First-principles data

Compound  Symmetry  System  Method  Remark  Highest phonon wavenumber at q = 0 (without LO–TO splitting) [cm-1]
BaAl2O4  P6322  -1.5% uniaxial strain along [1-100]  rigid-ion Morse (force field)  without LO-TO splitting  909
TlSbTeO6  P312  -  HSE  without LO-TO splitting  703
MoRu<sub>2</sub>Ni  P-6m2, hexagonal  -  SevenNet-l3i5 (machine-learned potential)  without LO-TO splitting  252
MgZnHfTiN4  P2/m  -  GGA-PBEsol  without LO-TO splitting  686
CoNiCuSn<sub>2</sub>  P3m1, trigonal  +1% isotropic strain within the (11-20) plane  GGA-PBEsol  without LO-TO splitting  271
GePb<sub>2</sub>Te<sub>3</sub>  P-3m1, trigonal  under an applied pressure of 6 GPa  CAM-B3LYP  without LO-TO splitting  163
MgAgAl<sub>4</sub>  C2/m, monoclinic  -  PET-OMat-S (machine-learned potential)  without LO-TO splitting  299
AlGaSnI<sub>6</sub>  R3, rhombohedral  +1% strain along [1-100], no Poisson relaxation  rVV10  without LO-TO splitting  347
Hf2Co  I4/mcm  -  GGA-PBEsol  without LO-TO splitting  226
SrPdBi2O6  R3  -  SevenNet-l3i5 (machine-learned potential)  without LO-TO splitting  487
In<sub>5</sub>AlAs<sub>3</sub>Bi<sub>3</sub>  P3m1, trigonal  lattice fixed to that of In<sub>5</sub>AlAs<sub>3</sub>Sb<sub>3</sub>  GGA-PBEsol  without LO-TO splitting  353
barium nickel trioxide  P6<sub>3</sub>mc, hexagonal  -  GGA-PBEsol  without LO-TO splitting  641